Computed values

Ba2CaLaSb2 [P-4m2] / DFT (PBEsol) (remark: doubtful: the cell is unstable against strain in DFT) / elastic constant C11 9.32 GPa / elastic constant C12 62.09 GPa / elastic constant C13 22.18 GPa / elastic constant C33 50.68 GPa / elastic constant C44 7.78 GPa
Au2SnSb [R-3m], +1.5% biaxial strain in the (11-20) plane, other dimensions held / DFT (r2SCAN) / lowest ω_opt(Γ) (< 0 if imaginary) 70.29 cm-1